First-principles data

initially bare GaN(10-10), after replacing 2 N by 3 O at 1.0 places per nm², 0.99 nm² surface cell / r²SCAN+rVV10 (remark: from a provisional projection) / O-Ga ICOHP (avg.), added O attached to 3 Ga: -5.50 eV / mean BO(O–Ga) by ICOBI, added O bonded to 3 Ga: 0.58